- thermal ALD of ScSi on Sc/Si-terminated ScSi(010) (axes c < a < b) from Sc(acac)3, then SiH3Cl, doses: 10 Pa for 2 s then 100 Pa for 10 s, with 5 s purges, acac: acetylacetonate: a mean-field microkinetic model on rev-vdW-DF2 (worse than guessing on published processes) (remark: this model missed its lab check; the model has no silicide that is richer in Si; the precursor already loosens a ligand as it lands; the model has no sink for the precursor's carbon, so any that stays limits growth; no growth of ScSi, with solid SiC favoured; that may be false, as this functional puts deposition too far uphill) net GPC (Sc, 100 °C) 0.00 atoms/nm², net GPC (Sc, 200 °C) 0.00 atoms/nm², net GPC (Sc, 400 °C) 0.00 atoms/nm²